Simulation summary

With DFT-PBEsol, we obtain for SiC₃ (space group P4̄m2, tetragonal) (remark: doubtful: the cell and its end members may not have kept one structure) an energy of mixing from C and Si in the Fd-3m structure of 407.4 meV/atom.
Calculations on Mo₄Se₃Te₅ (space group Pm, monoclinic) with PBE+D3(BJ) yield a lattice constant a of 6.107 Å, a lattice constant b of 3.379 Å, a lattice constant c of 13.04 Å and a β of the conventional cell of 90.66 °.
With PBE+D3(BJ), we obtain for a two-dimensional crystal of WMo₂S₆ (space group Cm, monoclinic) (number of layers: 1) an ionization potential of 5.81 eV.
With MACE-MPA-0 (machine-learned potential), we obtain for a neutral lithium interstitial (Liᵢ) in InGa₄AlN₆ (space group P3m1, trigonal) (36-atom supercell, referenced to the pure elements) a formation energy of 0.14 eV.
Calculations on neutral interstitial selenium (Seᵢ) in caesium selenide (space group Pnma, orthorhombic) (cell size N_atoms = 24) with DFT-HSE06 yield a calculated widest gap near the Fermi level of 2.982 eV and a calculated gap between filled and empty levels of 2.982 eV.
Calculations on La3Al2GaO9 (space group P-3m1) with SevenNet-l3i5 (machine-learned potential) yield a formation energy of -3.08 eV per atom.
With r2SCAN+D3(BJ)-ATM, we obtain for a neutral missing scandium atom (v_Sc) (site 2 of 3) in InScN₂ (space group Cm, monoclinic) (cell size N_atoms = 36) a net spin moment of the cell of 3 μB and a largest spin moment on one atom of 0.617 μB.
Calculations on InAl₃O₆ (space group R3, rhombohedral) with DFT-r2SCAN (remark: doubtful: it includes the strain energy of another functional's geometry) yield a formation energy of -2.94 eV per atom.
Calculations on boron nitride (space group Fmm2, orthorhombic) with optB88-vdW yield a formation energy of -1.44 eV per atom. When BN (hexagonal, P63/mmc) is measured, the formation enthalpy is -254.4 kJ/mol (298 K).
Calculations on a (100)-oriented BaPb surface (space group Cmcm, orthorhombic) (10.6-Å-thick slab) with DFT-PBE yield a surface energy of 0.60 J/m².
With r2SCAN+rVV10, we obtain for a two-dimensional crystal of Bi₄S₃Se₃ (space group Pm, monoclinic) (thickness of 2 layers) a calculated smallest direct gap of 1.359 eV.
With DFT-PBE, we obtain for GaScAl₂O₆ (space group R3, rhombohedral) a density of 4.452 g/cm³, a mean distance to the nearest neighbour of 1.928 Å, a lattice constant a of 5.032 Å, a lattice constant c of 13.50 Å, a mean distance from Al to its 6 nearest neighbours of 1.955 Å and a mean distance from Sc to its 6 nearest neighbours of 2.120 Å.